First-principles data

Calculations on cubic LiPdGa₂ (Fm-3m, cubic) (+2.4% biaxial strain in the (001) plane, other dimensions held) with r2SCAN meta-GGA yield a softest optical mode frequency at q = 0 (negative if unstable) of 121.7 cm⁻¹.
With PET-OMat-S (machine-learned potential), we obtain for a freestanding sheet of GeSc₂Te₄ a softest optical mode frequency at q = 0 (negative if unstable) of 35.11 cm⁻¹.